{"formula": "antifluorite disodium selenide", "case": "at 1 GPa", "xc": "DFT (PBEsol)", "remark": "without LO-TO splitting", "highest phonon wavenumber at q = 0 (without LO–TO splitting) [cm^-1]": 187}